{"compound": "HBr adsorbed on bare Ru(10-10)", "system": "coverage 1.09 per nm², intact", "method": "r2SCAN+rVV10", "remark": "at best metastable, as a reacted form is lower in r2SCAN+rVV10", "E_def(surface) [eV]": 0.02, "adsorbate strain energy (distortion/interaction analysis) [eV]": 0.01, "interaction energy between the deformed adsorbate and the deformed surface [eV]": -0.85, "nonlocal dispersion component of E_ads [eV]": -0.25, "adsorption ΔZPE [eV]": 0.03, "highest-frequency harmonic mode of the adsorbate [1/cm]": 2275}
{"compound": "acetylacetone (enol) adsorbed on bare Si(111), with adatoms and rest atoms (2×2)", "system": "adsorbed without dissociation, 0.65/nm²", "method": "r2SCAN+rVV10", "remark": "at best metastable, as a reacted form is lower in r2SCAN+rVV10", "E_def(surface) [eV]": 0.49, "adsorbate strain energy (distortion/interaction analysis) [eV]": 2.63, "interaction energy between the deformed adsorbate and the deformed surface [eV]": -5.08, "nonlocal dispersion component of E_ads [eV]": -0.42}
{"compound": "O3 on bare tetragonal rutile GeO2(110)", "system": "adsorbed without dissociation, 0.93/nm²", "method": "r2SCAN+rVV10", "E_def(surface) [eV]": 0.16, "adsorbate strain energy (distortion/interaction analysis) [eV]": 0.04, "interaction energy between the deformed adsorbate and the deformed surface [eV]": -1.06, "nonlocal dispersion component of E_ads [eV]": -0.26, "adsorption ΔZPE [eV]": 0.05, "highest-frequency harmonic mode of the adsorbate [1/cm]": 1127}
{"compound": "TaCl5 adsorption complex on clean Ni(111)", "system": "adsorbed without dissociation, 1.20/nm²", "method": "r2SCAN+rVV10", "E_def(surface) [eV]": 0.26, "adsorbate strain energy (distortion/interaction analysis) [eV]": 2.30, "interaction energy between the deformed adsorbate and the deformed surface [eV]": -5.61, "nonlocal dispersion component of E_ads [eV]": -0.90, "adsorption ΔZPE [eV]": 0.00, "highest-frequency harmonic mode of the adsorbate [1/cm]": 340}
{"compound": "MeOH adsorbed on TiN(111), with a full layer of F in the places of the next N", "system": "adsorbed without dissociation, 1.08/nm²", "method": "r2SCAN+rVV10", "remark": "an idealized termination", "E_def(surface) [eV]": 0.03, "adsorbate strain energy (distortion/interaction analysis) [eV]": 0.00, "interaction energy between the deformed adsorbate and the deformed surface [eV]": -0.27, "nonlocal dispersion component of E_ads [eV]": -0.16, "adsorption ΔZPE [eV]": 0.03, "highest-frequency harmonic mode of the adsorbate [1/cm]": 3817}
{"compound": "SiMe3(NHSiMe3) adsorbed on fluorinated bixbyite In2O3(111), with 3.4 bridging F per nm²", "system": "adsorbed without dissociation, 0.56/nm²", "method": "r2SCAN+rVV10", "E_def(surface) [eV]": 0.35, "adsorbate strain energy (distortion/interaction analysis) [eV]": 0.50, "interaction energy between the deformed adsorbate and the deformed surface [eV]": -2.02, "nonlocal dispersion component of E_ads [eV]": -0.71}
{"compound": "GaEt3 adsorbed on fluorinated bixbyite Y2O3(111), with 3.1 bridging F per nm²", "system": "coverage 0.52 per nm², intact", "method": "r2SCAN+rVV10", "E_def(surface) [eV]": 0.23, "adsorbate strain energy (distortion/interaction analysis) [eV]": 0.60, "interaction energy between the deformed adsorbate and the deformed surface [eV]": -2.81, "nonlocal dispersion component of E_ads [eV]": -0.60}
{"compound": "Ti(OMe)4 adsorbed on bare monoclinic ZrO2(-111)", "system": "adsorbed without dissociation, 0.75/nm²", "method": "r2SCAN+rVV10", "E_def(surface) [eV]": 0.54, "adsorbate strain energy (distortion/interaction analysis) [eV]": 0.94, "interaction energy between the deformed adsorbate and the deformed surface [eV]": -5.23, "nonlocal dispersion component of E_ads [eV]": -0.71}